First-principles data

| Compound | System | Theory | Remark | Result |
|---|---|---|---|---|
| clean W(100) | one impact of a neutral 8 eV He atom, perpendicular impact on a slab at 0 K, lateral offsets of 0.42 Å from an uppermost W and 1.76 Å from W lying 1.5 Å below the top, depth positive below the highest host atom | r²SCAN molecular dynamics | one trajectory, not a mean | kinetic energy (KE) of the substrate atoms at a simulation time of 20.2 fs 0.49 eV; kinetic energy (KE) of the substrate atoms at a simulation time of 23.7 fs 0.49 eV; kinetic energy (KE) of the substrate atoms at a simulation time of 27.1 fs 0.47 eV; kinetic energy (KE) of the substrate atoms at a simulation time of 30.6 fs 0.45 eV; kinetic energy (KE) of the substrate atoms at a simulation time of 34 fs 0.42 eV; kinetic energy (KE) of the substrate atoms at a simulation time of 79.2 fs 0.13 eV |
| NH₂- and NH-terminated a-Si₃N₄ (rearranged structure) | one impact of a neutral 25 eV Ar atom, incident along the normal, on a line that passes 1.32 Å from N 3.1 Å below the top and 1.86 Å from N 2.8 Å below the top, slab at 0 K, depths below the host's highest atom, negative above it | r²SCAN molecular dynamics | one trajectory, not a mean; a learned potential made the glass | kinetic energy (KE) of the substrate atoms at a simulation time of 215.6 fs 6.17 eV |
| clean Pt(111) | one impact of a neutral 6.8 eV Xe atom, incidence angle 30° from the surface normal, impact parameters 1.27 and 1.59 Å to two top-layer Pt atoms, slab at 0 K, depth measured from the topmost host atom, positive inward | r²SCAN molecular dynamics | one trajectory, not a mean | kinetic energy (KE) of the substrate atoms at a simulation time of 120.9 fs 2.34 eV; kinetic energy (KE) of the substrate atoms at a simulation time of 156.9 fs 1.90 eV; kinetic energy (KE) of the substrate atoms at a simulation time of 192.9 fs 1.69 eV; kinetic energy (KE) of the substrate atoms at a simulation time of 228.9 fs 1.57 eV; kinetic energy (KE) of the substrate atoms at a simulation time of 300.9 fs 1.67 eV; kinetic energy (KE) of the substrate atoms at a simulation time of 336.9 fs 2.13 eV |
| rearranged form of amorphous SiO2 with F | one impact of a neutral 15 eV Ar atom, incident along the normal, on a line that passes 0.56 Å from F 1.4 Å below the top and 0.92 Å from Si 2.3 Å below the top, slab at 0 K, depths below the host's highest atom, negative above it | r²SCAN molecular dynamics | the total energy wasn't well conserved; one trajectory, not a mean; a learned potential made the glass | kinetic energy (KE) of the substrate atoms at a simulation time of 638.1 fs 2.30 eV; kinetic energy (KE) of the substrate atoms at a simulation time of 680.1 fs 2.22 eV |
| clean m-HfO₂(1̄11) | one impact of a neutral 25 eV Ar atom, incident along the normal, aimed at a point 0.1 Å from the middle of the widest gap between the top atoms, on a line that passes 0.30 Å from O 2.0 Å below the top and 1.78 Å from Hf 1.5 Å below the top, slab at 0 K, depths below the host's highest atom, negative above it | r²SCAN molecular dynamics | one trajectory, not a mean | kinetic energy (KE) of the substrate atoms at a simulation time of 35.3 fs 4.79 eV; kinetic energy (KE) of the substrate atoms at a simulation time of 55.5 fs 9.00 eV; kinetic energy (KE) of the substrate atoms at a simulation time of 68 fs 7.80 eV; kinetic energy (KE) of the substrate atoms at a simulation time of 80.2 fs 5.90 eV; kinetic energy (KE) of the substrate atoms at a simulation time of 102.2 fs 5.50 eV; kinetic energy (KE) of the substrate atoms at a simulation time of 113 fs 5.62 eV |
| clean Cu(111) | one impact of a neutral 25 eV H atom, normal impact, aim point at in-plane distances of 0.71 and 1.90 Å from two outermost-layer Cu atoms, sample at 0 K, depths referenced to the topmost host atom, negative outward | r²SCAN molecular dynamics | the total energy wasn't well conserved; one trajectory, not a mean; leaves out the loss to the electrons, which may be larger | kinetic energy (KE) of the substrate atoms at a simulation time of 26.6 fs 1.23 eV; kinetic energy (KE) of the substrate atoms at a simulation time of 67.2 fs 0.26 eV |
| single-layer MoS₂ | one impact of a neutral 25 eV Xe atom, normal impact, aim point at in-plane distances of 1.44 and 1.89 Å from two outermost-layer S atoms, sample at 0 K, depths referenced to the topmost host atom, negative outward | r²SCAN molecular dynamics | one trajectory, not a mean | kinetic energy (KE) of the substrate atoms at a simulation time of 65.5 fs 4.38 eV; kinetic energy (KE) of the substrate atoms at a simulation time of 108 fs 5.02 eV; kinetic energy (KE) of the substrate atoms at a simulation time of 184.4 fs 8.29 eV; kinetic energy (KE) of the substrate atoms at a simulation time of 205.6 fs 9.39 eV; kinetic energy (KE) of the substrate atoms at a simulation time of 226.4 fs 11.29 eV; kinetic energy (KE) of the substrate atoms at a simulation time of 265.9 fs 7.50 eV |
| clean Mo(110) | one impact of a neutral 25 eV Cl atom, perpendicular impact on a slab at 0 K, lateral offsets of 0.87 Å from an uppermost Mo and 0.84 Å from Mo lying 2.1 Å below the top, depth positive below the highest host atom | r²SCAN molecular dynamics | one trajectory, not a mean | kinetic energy (KE) of the substrate atoms at a simulation time of 329 fs 4.26 eV |
| dimerized Si(100) (2×1) with a single H chemisorbed on every dimer atom | one impact of a neutral 25 eV Ar atom, incident along the normal, aimed at a point 0.1 Å from the middle of the widest gap between the top atoms, on a line that passes 1.91 Å from Si 1.2 Å below the top and 0.15 Å from Si 2.5 Å below the top, slab at 0 K, depths below the host's highest atom, negative above it | r²SCAN molecular dynamics | one trajectory, not a mean | kinetic energy (KE) of the substrate atoms at a simulation time of 1.2 fs 0.00 eV; kinetic energy (KE) of the substrate atoms at a simulation time of 7.1 fs 0.00 eV; kinetic energy (KE) of the substrate atoms at a simulation time of 13 fs 0.01 eV; kinetic energy (KE) of the substrate atoms at a simulation time of 19 fs 0.01 eV; kinetic energy (KE) of the substrate atoms at a simulation time of 25.1 fs 0.05 eV; kinetic energy (KE) of the substrate atoms at a simulation time of 31.6 fs 0.50 eV |
| (0001) facet of a graphite crystal | one impact of a neutral 5 eV Ar atom, incidence angle 60° from the surface normal, impact parameters 1.42 and 1.17 Å to two top-layer C atoms, slab at 0 K, depth measured from the topmost host atom, positive inward | r²SCAN molecular dynamics | the total energy wasn't well conserved; one trajectory, not a mean | kinetic energy (KE) of the substrate atoms at a simulation time of 207.9 fs 0.94 eV |
| Cl/Si₀.₅Ge₀.₅(100)-(2×1) at a coverage of 1 Cl per dimer atom | one impact of a neutral 25 eV Ar atom, θ = 0° from the surface normal, impact parameter b = 1.58 Å (Cl, height 1.9 Å) and 1.82 Å (Si, depth 2.5 Å), T_slab = 0 K, depth = 0 at the topmost host atom, negative above | r²SCAN molecular dynamics | the total energy wasn't well conserved; one trajectory, not a mean | kinetic energy (KE) of the substrate atoms at a simulation time of 1.2 fs 0.00 eV; kinetic energy (KE) of the substrate atoms at a simulation time of 7.1 fs 0.00 eV; kinetic energy (KE) of the substrate atoms at a simulation time of 13 fs 0.01 eV; kinetic energy (KE) of the substrate atoms at a simulation time of 19.1 fs 0.15 eV; kinetic energy (KE) of the substrate atoms at a simulation time of 24.4 fs 1.01 eV; kinetic energy (KE) of the substrate atoms at a simulation time of 25.8 fs 1.46 eV |
| clean Ru(0001) | one impact of a neutral 25 eV F atom, launched straight down at a 0 K slab, toward a spot 0.1 Å from the highest Ru atom, on a line 0.10 Å from a top Ru and 1.48 Å from another Ru 2.0 Å below the top, depths counted down from the highest host atom, negative values lying above it | r²SCAN molecular dynamics | one trajectory, not a mean | kinetic energy (KE) of the substrate atoms at a simulation time of 0.5 fs 0.00 eV; kinetic energy (KE) of the substrate atoms at a simulation time of 4.3 fs 0.00 eV; kinetic energy (KE) of the substrate atoms at a simulation time of 8 fs 0.00 eV; kinetic energy (KE) of the substrate atoms at a simulation time of 12.4 fs 3.00 eV; kinetic energy (KE) of the substrate atoms at a simulation time of 14.6 fs 10.35 eV; kinetic energy (KE) of the substrate atoms at a simulation time of 20.1 fs 12.82 eV |